Q: What does LDA give for polar o-Hf0.5Zr0.5O2 with 6.25% of the cations replaced by Cd and 3.12% of the O sites left vacant as compensation (stress-free, one Hf15Zr15Cd2O62 SQS, homogeneous ferroelectric reversal, oxygen shifting across the cation planes via the Pbcm phase) (remark: the same calculation in r2SCAN+rVV10 missed its lab check; real films switch at far lower fields)?
A: The Ec,int from the path's maximum slope, forward direction is 18.5 MV/cm and the intrinsic coercive field for backward switching, from the steepest slope of the energy path is 18.6 MV/cm.

Q: What does r²SCAN+rVV10 give for Lu-doped wurtzite GaN with Lu on 8.33% of cation sites ((0001) film, +3% biaxial strain, Ga44Lu4N48 SQS cell, homogeneous polarization switching via the h-BN-like structure) (remark: this method missed its lab check; real films switch at far lower fields)?
A: The Ec,int from the path's maximum slope, forward direction is 30.8 MV/cm and the intrinsic coercive field for backward switching, from the steepest slope of the energy path is 30.8 MV/cm.

Q: What does r²SCAN molecular dynamics give for one impact of a neutral 12 eV He atom on bare Si(100)-p(2×2) surface with asymmetric dimers (incident along the normal, aimed at a point 0.1 Å from the middle of the widest gap between the top atoms, on a line that passes 2.00 Å from Si 1.4 Å below the top and 0.10 Å from Si 2.7 Å below the top, slab at 0 K) (remark: not checked against measurements; one trajectory, not a mean)?
A: The no. of slab bonds still broken at the end is 0.00.

Q: What does harmonic transition-state theory on RPBE//rev-vdW-DF2 give for the reaction Al(CH3)3* + RuF5* → Al(CH3)3F* + RuF4* on Al-terminated RuAl(100) (remark: a lower minimum lies just before the saddle; DFT didn't follow the whole path)?
A: The log10 of the forward rate constant in s⁻¹ at 200 °C, per site at unit coverages is 11.5, the log10 of the forward rate constant in s⁻¹ at 300 °C, per site at unit coverages is 12.0 and the log10 of the forward rate constant in s⁻¹ at 400 °C, per site at unit coverages is 12.3.

Q: What does r²SCAN+rVV10 give for polar orthorhombic ZrO2 with Ce substituting for 9.38% of the cations (zero pressure, one Zr29Ce3O64 SQS)?
A: The mean net Bader charge of Ce is 2.41 e, the mean net Bader charge of Zr is 2.69 e and the mean net Bader charge of O is -1.33 e.

Task: estimate the r²SCAN+rVV10 result for polar o-ZrO2 with 18.8% of the cations replaced by Sm and 4.69% of the O sites left vacant as compensation (fully relaxed (zero stress), one Zr26Sm6O61 SQS realization, single ferroelectric domain, Voigt axes 1 ∥ long lattice vector and 3 ∥ P counted from fluorite) (remark: not checked against measurements; the polar phase is strongly distorted).
Answer: piezo coefficient d33 0.7 pm/V, piezo coefficient d31 1.6 pm/V, piezo coefficient d32 -2.3 pm/V, piezo coefficient d15 4.0 pm/V, piezo coefficient d24 10.1 pm/V and d33,f (clamped film, along c) 0.18 pm/V

Task: estimate the r²SCAN result for a Ga atom (bonded to 4 O; 3.38 Å from the defect) at an O vacancy holding one H (charge +1; as H on metal; the missing O was bonded to 2 Ga and 1 Zn; nearest metals Zn at 2.2 Å, Ga at 2.2 Å, Ga at 2.4 Å, Zn at 2.8 Å and Ga at 3.2 Å) in glassy InGaZnO4 (remark: such values missed their lab check; a learned potential made the glass).
Answer: ⁷¹Ga quadrupole coupling C_Q (eQV_zz/h) -15.5 MHz and ηQ 0.73

Task: estimate the transition-state theory with Eckart tunneling on r²SCAN-D4//ωB97X-D3(BJ) result for the gas-phase reaction SiCl3(CH2CH2CH3) + HOSiH2OSiH2OH → SiCl2(CH2CH2CH3)(OSiH2OSiH2OH) + HCl (second reactant: a molecular model of a pair of neighbouring silanols; surface modeled: silica) (remark: not checked against measurements; a proton relay through the neighboring OH wasn't searched, and can be far lower; part of the path wasn't followed, so the barrier may be higher).
Answer: common logarithm of the high-pressure limiting rate coefficient in cm³ molecule⁻¹ s⁻¹ at 100 °C -24.2, common logarithm of the high-pressure limiting rate coefficient in cm³ molecule⁻¹ s⁻¹ at 200 °C -22.6, common logarithm of the high-pressure limiting rate coefficient in cm³ molecule⁻¹ s⁻¹ at 300 °C -21.6 and common logarithm of the high-pressure limiting rate coefficient in cm³ molecule⁻¹ s⁻¹ at 400 °C -20.8

Task: estimate the r²SCAN+rVV10//rev-vdW-DF2 result for SiN(CH3)2* + H* → HN(CH3)2* + Si* on the silicon-terminated (110) surface of Mo5Si3 (remark: the same calculation in rev-vdW-DF2 missed its lab check; the saddle is only one stage's, and another may be higher; DFT didn't follow the whole path).
Answer: transition-state energy relative to the separately adsorbed reactants 2.01 eV

Task: estimate the PBEsol (partly with r²SCAN force constants) + T-matrix and Boltzmann transport result for Fe replacing Si in 3C-carborundum (F-43m, #216) (defect charge -1, spin moment 5 μB, phonon-electron scattering not included) (remark: the same calculation in r2SCAN missed its lab check on dopants that give free carriers; the defect's scattering is probably a little low; leaves out scattering by the defect's spin or reorientation; may not be converged in the phonon mesh).
Answer: kL (300 K, defect conc. 1e17 cm⁻³) 482 W m-1 K-1, phonon thermal conductivity at room temperature and a defect density of 1 × 10¹⁸ cm⁻³ 470 W m-1 K-1, phonon contribution to the thermal conductivity at room temperature with 1 × 10¹⁹ defects per cm³ 402 W m-1 K-1, κL at room temperature with 1 × 10²⁰ defects/cm³ 241 W m-1 K-1 and lattice thermal conductivity (LTC) with 1 × 10^21 defects/cm^3 at room temperature 114 W m-1 K-1

Task: estimate the r²SCAN on r²SCAN+rVV10 geometries result for the reaction B-N + HF → B-F + H-N of one molecule with one B-N bond in a-SiBCN containing 8 at.% H (Si28B24N54C8H10 cell) (at one 1.45 Å bond picked for a low transition state and for a low product, with the attacked B bonded to 3 N, and the leaving N to 1 H and 2 B at angles of 104° and 118° to the bond) (remark: not checked against measurements; the glass is a bond-switching model; this glass's gap and easiest reactions may be those of defects).
Answer: E(pre-reaction complex) − E(empty glass) − E(free molecule) -0.57 eV

Task: estimate the rev-vdW-DF2//r²SCAN+rVV10 result for the reaction [C2H3O2]* + Hf(NO3)4 → NO3* + [C2H3O2]Hf(NO3)3* at a full inhibitor layer of acetic acid (bound by AcOH → C2H3O2* + ½ H2; 6.7 per nm²), less one molecule per cell, on bare Cu(111) (1.48 nm² cell) (remark: not checked against measurements).
Answer: ΔE_rxn (separated reactants → adsorbed products) -1.02 eV